First-principles data

B1 carborundum by PBE -> density of states within about 0.2 eV of the Fermi level 0.126 states/eV per atom
AgGaSeTe in P3m1, -2.4% uniaxial strain along [0001] by PBE+D3(BJ) -> density of states within about 0.2 eV of the Fermi level 0.351 states/eV per atom, mean Fermi velocity 6.221 10⁵ m/s
Sb₂Te in P4/nmm by PBE+D3 -> density of states within about 0.2 eV of the Fermi level 0.486 states/eV per atom
Na3Bi2 in C2/c by r2SCAN (remark: doubtful) -> density of states within about 0.2 eV of the Fermi level 0.281 states/eV per atom
MnFe4Co3 in Cmm2, +1.5% biaxial strain in the (001) plane by PBE -> density of states within about 0.2 eV of the Fermi level 1.005 states/eV per atom, spin polarisation near the Fermi level -12.43 %, largest spin moment on one atom 2.629 μB, mean in-plane stress, positive in tension 4.835 GPa
NbMoSe₃Te in P3m1, +1% biaxial strain in the (0001) plane by LDA -> density of states within about 0.2 eV of the Fermi level 0.572 states/eV per atom
NiCu₂Al in R3̄m, +2.25% uniaxial strain along [0001] by vdW-DF-cx -> density of states within about 0.2 eV of the Fermi level 0.613 states/eV per atom, mean Fermi velocity 4.468 10⁵ m/s, energy relative to the unstrained cell 4.341 meV/atom, uniaxial stress, positive in tension 4.971 GPa
YZrPt4 in F-43m, on the lattice of ScZrPt4 by PBEsol -> density of states within about 0.2 eV of the Fermi level 0.588 states/eV per atom
CdCuSSe in P3m1, at 4 GPa by LDA -> density of states within about 0.2 eV of the Fermi level 0.573 states/eV per atom, mean Fermi velocity 3.768 10⁵ m/s
AuCu₄In₃ in P6̄m2 by PBE+SOC -> density of states within about 0.2 eV of the Fermi level 0.328 states/eV per atom
ordered NiGe₀.₅Si₀.₅ in P2₁/m, +1.6% biaxial strain in the (100) plane, other dimensions held by LDA -> density of states within about 0.2 eV of the Fermi level 0.312 states/eV per atom
Ti₆BSi₂ in P6̄2m, +3% biaxial strain in the (0001) plane, other dimensions held by r2SCAN -> density of states within about 0.2 eV of the Fermi level 0.581 states/eV per atom